formula & symmetry & system & functional & remark & result \\
\hline
GaN & - & nitrogen–scandium complex (Nᵢ–Sc_Ga), charge -1, C1 symmetry, local vibrational mode: the 3rd highest of 5 & r2SCAN & the structure may be metastable in r2SCAN; may lie within the host's longitudinal optical band & harmonic frequency 768 cm^-1; localised-mode wavenumber in the harmonic approximation for ¹⁵N rather than ¹⁴N on the defect's N site 764 cm^-1; vibrational frequency in the harmonic approximation with an N at 1.45 Å from the defect's N labeled as ¹⁵N rather than ¹⁴N 755 cm^-1 \\
single added water, H₂O or 2OH, in amorphous Ga–Zn–O (Ga:Zn = 1:2 at.) & - & at a site beside a void where it rests at charge 0 as two hydroxyls, with O bonded to Zn at 1.98 Å, Zn at 2.00 Å, Zn at 2.11 Å, and O bonded to Zn at 1.89 Å, Zn at 1.94 Å, Zn at 2.22 Å & HISS & a learned potential made the glass; not checked against measurements, and a related check on crystals missed; one site in one model & energy of the hydroxyl pair with respect to the undissociated molecule -0.85 eV \\
O_i near the a-HfO₂/a-InGa₃Zn₂O₈ interface & - & 4.1 Å into the amorphous HfO2 from interface 2, bonded to 2 Hf + 1 O at charge 0, bonded to 5 Hf at charge -2, Fermi level at the VBM of amorphous InGa3Zn2O8, against O2 molecules & HSE06 & one site in one model; not converged with the cell's size; its depth differs with its charge; not checked against measurements & ΔH_f (q = -2) 4.86 eV \\
zircon-type HfSiO₄ & - & silicon–silicon complex (Si_Hf–Si_Hf), charge +2, spin 1, about C1 symmetry, nucleus: Si with 4 O at 1.60 to 1.68 Å, part of the defect, 3.99 Å from the atom with the most spin & DD-PBE0 on HSE06 geometries & - & net spin within the atom's Voronoi cell 0.000 electrons \\
Ge-doped (112̄2)[11̄00] symmetric tilt GB in hcp Ru & - & substituting for Ru 2.3 Å from the boundary plane, one solute atom per 0.95 nm² & r2SCAN & this method missed its lab check & segregation energy ΔE_seg from a bulk Ru substitutional site (negative if bound) -0.10 eV \\
amorphous multicomponent oxide with In, Ga and Zn cations in a mole ratio of 1:3:2 & - & O atom (bonded to 1 In, 1 Ga and 1 Zn; 3.52 Å from the defect) at an O vacancy holding one H (charge +1; as H on metal; the missing O was bonded to 2 Ga and 1 Zn; nearest metals Ga at 1.8 Å, Ga at 1.9 Å, Zn at 2.2 Å, Ga at 2.9 Å and Zn at 3.4 Å) & LAK on r2SCAN geometries & such values missed their lab check; a learned potential made the glass & C_Q(¹⁷O) 4.63 MHz \\
gas-phase TS for protolytic formation of Sn(CH₃)₂(OH)₂ from Sn(CH₃)₃(OH) and H₂O with release of CH₄ & - & singlet path & ωB97X-D3(BJ) & - & breaking tin–carbon bond distance 2.48 Å; Mayer bond order for the Sn-C bond being cleaved 0.56; breaking hydrogen–oxygen bond distance 1.16 Å; Mayer bond order for the H-O bond being cleaved 0.53; length of the forming Sn–O bond 2.20 Å; Mayer bond order of the developing tin–oxygen bond 0.48 \\
SiH₂Cl/CoSi₂(111) (Si termination, PF₃ precoverage 1.8 nm⁻²) & - & 1.12 nm² cell & optB88-vdW//rev-vdW-DF2 & the same calculation in rev-vdW-DF2 missed its lab check on clean surfaces & E_f [SiH₄(g)/HCl(g)/H₂(g) reference] -1.68 eV; adsorption energy difference from the bare surface (positive if weaker) 0.04 eV \\
gaseous Cu(OAc)2 & - & name: bis(acetato)copper & G0W0@ωB97X-D3(BJ)//ωB97X-D3(BJ) & not checked against measurements & vertical ionization energy from occupied level 7 (counted from the HOMO, degenerate levels as one) 11.9 eV; vertical ionization energy from occupied level 8 (counted from the HOMO, degenerate levels as one) 11.9 eV; vertical ionization energy from occupied level 9 (counted from the HOMO, degenerate levels as one) 12.3 eV; vertical ionization energy from occupied level 10 (counted from the HOMO, degenerate levels as one) 12.4 eV; vertical ionization energy from occupied level 11 (counted from the HOMO, degenerate levels as one) 12.9 eV; vertical ionization energy from occupied level 12 (counted from the HOMO, degenerate levels as one) 13.1 eV \\
initially clean α-Al₂O₃(0001) after 1:2 replacement of oxygen by bromine (2.9 O nm⁻² replaced) & - & 1.37 nm² cell & r2SCAN+rVV10 & a rebuilt layer, which a real surface needn't reach & change in vacuum level on surface modification, aligned to the potential in the slab interior 1.96 eV \\
third transition state in the aqueous cleavage of the Si-F bond of Si(SiH3)3-F (a cluster model of silicon after a halogen's etch) by water & - & 4 further explicit waters, in pure water, associative path; at this point: Si-F breaks and 3 H transfers & B3LYP-D4/C-PCM & - & Si–F distance to the leaving group 2.060 Å; imag. freq. (abs. value) 551 cm^-1 \\
NbB₂ & P6/mmm, #191 & indium diffusing by the vacancy mechanism, on Nb's site, paired with a vacancy of Nb & optB86b-vdW on r2SCAN geometries & not checked against measurements & solute–vacancy binding energy (positive = attractive) 0.19 eV \\
inward H diffusion at Mo(110) & - & the most weakly bound atom of an adsorbed layer of 10.7 H atoms/nm² (6 per cell), with the others left on the surface, from its most stable site on the surface to that up to 2.15 Å deep & BEEF-vdW on rescaled rev-vdW-DF2 geometries & not checked against measurements; the saddle leads to a state with another adatom moved & overall activation barrier E_a (not ZPE-corrected) 1.08 eV \\
a-HfO₂ on monolayer WS₂ & - & S atom (bonded to 3 W at 2.37 to 2.38 Å; 3.2 Å from the defect's centre; 1.4 Å into the monolayer WS2 from the other interface) at an S vacancy (charge -1; spin moment 1 μB; 1.5 Å into the monolayer WS2 from the interface) in a stack & HSE06 on HSE06+D3(BJ) geometries & one small model of the interface & S IAO charge (ground state) -0.20 e \\
amorphous In-Zn oxide (In:Zn = 5:1) & - & O atom (bonded to 3 In; 3.81 Å from the defect) at an O vacancy holding one H (charge +1; as H on metal; the missing O was bonded to 3 In and 1 Zn; nearest metals In at 1.8 Å, In at 2.0 Å, Zn at 2.2 Å, In at 2.4 Å and In at 3.4 Å) & HSE06 on r2SCAN geometries & such values missed their lab check; a learned potential made the glass; includes a lasting rearrangement of the glass & C_Q(¹⁷O) 5.66 MHz \\
gas-phase reaction Pt(NH₂)Cl(CO)₂ + NH₃ → Pt(NH₂)₂(CO)₂ + HCl & - & - & collision-limit rate theory on r2SCAN-D4//ωB97X-D3(BJ) & the same calculation in ωB97M-V missed its lab check on rates; no saddle was found, and the real rate may be far lower & log10 of an upper bound on the high-pressure-limit rate coefficient in cm³ molecule⁻¹ s⁻¹ at 100 °C -22.1; log10 of an upper bound on the high-pressure-limit rate coefficient in cm³ molecule⁻¹ s⁻¹ at 200 °C -19.4; log10 of an upper bound on the high-pressure-limit rate coefficient in cm³ molecule⁻¹ s⁻¹ at 300 °C -17.7; log10 of an upper bound on the high-pressure-limit rate coefficient in cm³ molecule⁻¹ s⁻¹ at 400 °C -16.4 \\
adsorbate-free Rh(111) surface & - & ordered monolayer of the carboxylic acid C11H5F17O2 (R-COOH → RCOO* + ½ H2, R = 1H,1H,2H,2H-perfluorodecyl), 2.3 molecules per nm², 1 per cell & rev-vdW-DF2 & this kind of calculation missed its lab check & SAM thickness (uncoated surface's top atom to molecules' top atom, H atoms excluded) 12.0 Å \\
arsenic vacancy (V_As) in the vicinity of the HfO₂/GaAs(110) interface & - & 0.9 Å into the GaAs from interface 1, the upper (110) face of GaAs against HfO2, at a site bonded to 3 Ga + 1 Hf & HSE06 & one site in one model; a metastable level; the defect moves or rebonds away from this site; includes a wider rearrangement of the stack; not converged with the cell's size; this method missed its lab check & (-2/-3) charge transition level above the VBM of GaAs 0.96 eV; conduction band minimum of GaAs minus the (-2/-3) charge transition level 0.29 eV; trap energy E_T − E_V for the -2/-3 transition, with respect to the a-HfO₂ valence band 4.44 eV; E_C − E_t (-2/-3, a-HfO₂) 1.12 eV \\
H adatom on Ir(211) with a preadsorbed methylcyclopentadienyl coverage of 1.6 nm⁻² & - & 1.82 nm² cell & optB88-vdW//rev-vdW-DF2 & the same calculation in rev-vdW-DF2 missed its lab check on clean surfaces; the clean surface's cell may differ in width & adsorption energy difference from the bare surface (positive if weaker) 0.01 eV \\
bare C54-TiSi2(001) & - & surface Si atom (bonded to 4 Ti and 2 Si, and to Sn of the adsorbate; level with the adsorbate-free surface's top heavy atom) beside intact adsorbed Sn(NMe2)4, coverage 0.64 per nm² & r2SCAN+rVV10 & the thin slab distorts; the surface is metastable, as it has a lower form; partly dissociated, with a bond stretched by over 18%; at best metastable, as a reacted form is lower & length of the shortest silicon–titanium bond 2.55 Å; largest bond length d(Si–Ti) 2.94 Å; lower end of the Si–Si bond-length range 2.60 Å; Si-Si bond length (max) 2.62 Å; Si–Sn(ads) bond length 2.79 Å \\
AlSb & F4̄3m, #216 & cleavage along the (100) plane & r2SCAN & this method missed its lab check; the clean faces are a reconstruction, which may need heat to form; may depend on the slab's thickness; leaves out plastic flow and lattice trapping & minimum Griffith mode-I fracture toughness over crack-front directions 0.38 MPa m^0.5; ideally brittle (Griffith) mode I toughness, maximised over crack front orientation 0.387 MPa m^0.5 \\
otherwise bare GaSb(110) & - & reaction C2H5* + H* → C2H6(g) (recombinative desorption) at two top atoms that face each other across a trough (Ga-C2H5 and Sb-H), 1.58 nm² cell & transition-state theory on rev-vdW-DF2//r2SCAN+rVV10 & r2SCAN+rVV10 missed its lab check on barriers & lg(k/s⁻¹) at 400 °C 5.9; lg(k/s⁻¹) at 550 °C 7.1; lg(k/s⁻¹) at 700 °C 8.0 \\
a single Ti adatom on Al(111) under 3% of biaxial tension & - & - & transition-state theory on PBEsol with r2SCAN+rVV10's prefactor & not checked against measurements; the prefactor is assumed, and may be tenfold off & k_ex per path, adatom ↔ surface atom (T = 25 °C) 1.5e+08 s⁻¹; k_ex per path, adatom ↔ surface atom (T = 100 °C) 1.1e+09 s⁻¹; k_ex per path, adatom ↔ surface atom (T = 250 °C) 1.1e+10 s⁻¹; k_ex per path, adatom ↔ surface atom (T = 400 °C) 4e+10 s⁻¹ \\
reaction Mo(N(CH3)2)4* → Mo(N(CH3)2)3* + N(CH3)2* on Si-terminated tetragonal MoSi2(112) precovered with 4.8 I per nm² & - & 1.65 nm² cell & harmonic transition-state theory on optB88-vdW//rev-vdW-DF2 & the same calculation in rev-vdW-DF2 missed its lab check on clean surfaces' barriers; includes a transfer of charge that depends on the cell, and is probably overstated; the surface itself rearranges; the layer rearranges into a higher form than its reference, and a lower one may exist; only an estimate, as no saddle converged; may be too fast, as any rise to the separated fragments isn't counted & 200 °C forward rate constant, log10(k/s⁻¹) -4.2; 300 °C forward rate constant, log10(k/s⁻¹) -1.7; 400 °C forward rate constant, log10(k/s⁻¹) 0.1 \\
wurtzite GaN with Mg on 8.33% of the cation sites and Si on 8.33% of the cation sites & - & (0001) film at +2% biaxial strain, one quasi-random Ga40Mg4Si4N48 cell & r2SCAN+rVV10 & not checked against measurements & longitudinal bulk acoustic wave velocity along the c axis, open circuit 8.00 km/s \\
gas-phase protolysis Pt(MeCp)(CH3)F2 + HF → Pt(MeCp)F3 + CH4 & - & - & ωB97X-D3(BJ) & - & bond length r(Pt–C) (reactant 1, reacting bond) 2.04 Å; Mayer bond order of the first reactant's reacting platinum–carbon bond 0.91; Pt partial charge in the first reactant (Hirshfeld scheme) 0.59 e; reacting H-F bond distance in reactant 2 0.93 Å; MBO(H–F) for the reacting bond in the second reactant 0.97 \\
low-cristobalite SiO₂ (101) facet terminated by single silanols at 4.9/nm² & - & Hf atom (in C8H20HfN2; bonded to 2 N, and to 2 O of the surface) of the adsorbed product of the step O-Hf(NEt2)3* + H → O-Hf(NEt2)2* + HNEt2 (earlier: Hf(NEt2)4 binds at O-H and loses NEt2 as HNEt2), coverage 0.61 per nm² & r2SCAN ΔSCF on r2SCAN+rVV10 geometries & its lab check passed, but had no case like this; its calibration, in a metal, may not carry over; the product may have lower forms; about the mean of a spin-split line; less sure for a transition metal in a compound & Hf 4f7/2 BE (vs. E_vac of the adsorbate-free surface, one-point calibration to experiment) 20.46 eV \\
clean NiSi(010) (Pnma setting, b the shortest axis) & - & Cl atom (bonded to Si and Ni of the surface) of reacted NbCl5 (split into Cl3Nb (on Ni and Si), Cl (on Si) and Cl (on Ni and Si)), coverage 0.89 per nm² & PBEsol ΔSCF on r2SCAN+rVV10 geometries & its lab check passed, but had no case like this; the thin slab distorts; the surface is metastable, as it has a lower form; other products may be lower & Cl 2p3/2 BE (vs. E_F, one-point calibration to experiment) 198.31 eV \\
aqueous [Ni(C2H8N2)3]²⁺ & - & octahedral, triplet, ligand bound by 6 amine N; ligand, in any protonation state: ethylenediamine & ωB97M-V/SMD//B3LYP-D4 with no outer waters & - & E(HOMO) -8.720 eV; ε_LUMO (orbital may be diffuse) 1.020 eV; continuum solvation free energy ΔG_solv -736.5 kJ mol⁻¹; dipole moment relative to the centre of mass 0.02 D \\
Al-site Ti at the commensurate RuAl(110)/TiN(111) heterointerface, N-terminated on the TiN side & - & one solute atom per 1.64 nm², matched at 13:21 surface cells, rotated by 11.3°, TiN strained by 1.7% and -1.2% & PBEsol & the same calculation in r2SCAN missed its lab check; an idealized interface, with no sites tried inside the TiN & Rice-Wang change in work of separation per solute atom, solute on the RuAl fracture surface (negative if embrittling) 0.81 eV \\
Ge & - & sulfur–carbon complex (S_Ge–C_Ge), at the measured lattice, charge +1, spin 1/2, about C3v symmetry, nucleus: Ge with 4 Ge at 2.44 to 2.50 Å, 3.9 Å from the atom with the most spin, mean of 6 alike & HSE06 & - & net spin within the atom's Voronoi cell 0.008 electrons; l = 0 projected spin population in the atom's PAW sphere 0.001 electrons; p-projected spin magnetization within the atom's PAW sphere 0.004 electrons \\
V_N–F complex near the Si₃N₄/polar Al₀.₂₅Ga₀.₇₅N interface & - & 1.2 Å into the amorphous Si3N4 from interface 1, the metal face, (0001), of Al0.25Ga0.75N against Si3N4 & r2SCAN & one site in one model; not checked against measurements & F binding energy at fixed charge state q = +2 (free-atom reference, positive = bound) 6.71 eV; F binding energy at fixed charge state q = +1 (free-atom reference, positive = bound) 4.70 eV; F binding energy at fixed charge state q = 0 (free-atom reference, positive = bound) 5.39 eV; binding energy with respect to free atomic fluorine (positive if favorable) for a Fermi level at the Al₀.₂₅Ga₀.₇₅N valence band edge 6.02 eV; fluorine binding energy referenced to the isolated atom (Fermi energy at the center of the Al₀.₂₅Ga₀.₇₅N bandgap, positive if favorable) 5.41 eV; binding energy relative to an isolated F atom with the Fermi level at the conduction band minimum of Al₀.₂₅Ga₀.₇₅N (positive = bound) 5.05 eV \\